{"formula": "pseudo-hollandite Cr5TlSe8", "xc": "r2SCAN", "ΔE_f [eV atom⁻¹]": -0.82}